DFT results

## Ca₂AlSi(010) (Amm2), 6.6 Å thick
DFT (PBEsol) results
WF: 3.38 eV